First-principles data

AgCuIn₂Bi₂ [F222]; LDA (remark: doubtful: it includes the strain energy of another functional's geometry); formation energy from the elements 0.11 eV per atom